DFT results

| crystal | symmetry | method | remark | energy of mixing ΔE_mix (reference states: InGa₃TeSe₃ and InAl₃TeSe₃, both in space group Cm) [meV/atom] |
|---|---|---|---|---|
| InAl2GaTeSe3 | Cm | r2SCAN+rVV10 | doubtful: it includes the strain energy of another functional's geometry | -14.84 |